Compound & Symmetry & Method & Density [g cm⁻³] & ⟨d$_{NN}$⟩ [Å] & a-axis lattice constant [Å] & Cell length c [Å] & ⟨d$_{NN}$⟩ (Sb site, 6-fold coordination) [Å] \\
\hline
MgSbO3 & R-3 & r²SCAN & 5.234 & 2.034 & 5.461 & 14.30 & 2.148 \\